Compound, Space group, System, Theory, Remark, Electron affinity [eV]
B1 Ga1 N1 P1, P3m1, "(11-20) slab, 4.8 Å film", MS0, -, 4.03
Ga3SeS2, Cm, "sheet, 1 layer", r2SCAN+D3(BJ), doubtful, 3.45
GdOCl, P4/nmm, "(100) surface, 7.8 Å film", PBEsol, -, 3.03
ordered Hg0.25Zn0.75S, P3m1, "(11-20) slab, 3.9 Å film", HISS, -, 3.20
Ag2 F8 Pd1 Sn1, P-1, "(110) slab, 7.5 Å film", r²SCAN, -, 5.51
BaSI, C2/m, "(010) surface, 12.7 Å film", WC, -, 2.72
Cd4HgS4Te, Imm2, "(100) surface, 8.5 Å film", r²SCAN, -, 4.32
As1 Au1 Ca1, P63mc, "(11-20) slab, 8.8 Å film", TM, -, 3.55
ordered W0.75Mo0.25S2, Pm, "free-standing 2D crystal, 1 layer", rev-vdW-DF2, -, 4.16
Ag1 Cl1 Cs2, Cmcm, "(001) slab, 9.8 Å film", HSE06, -, 1.61
O7 Sc2 Zr2, C2/m, "(110) slab, 15.8 Å film", r²SCAN, -, 2.74
FrAuSe, Cmcm, "(100) surface, 14.6 Å film", PBEsol, -, 2.61
Bi1 S3 Sb3 Te3, Pm, "free-standing 2D crystal, 2 layers", rVV10, doubtful, 4.84
Ba1 P1 Zn1, -, "slab cut parallel to the (010) plane, about 12 Å thick (on the ordered crystal's own axes)", r²SCAN, -, 2.51
ordered ReS0.5Se1.5, P-1, "free-standing 2D crystal, 1 layer", rVV10, -, 4.20
Bi2 Ge2 S5, P-3m1, "free-standing 2D crystal, 1 layer", mTASK, -, 4.28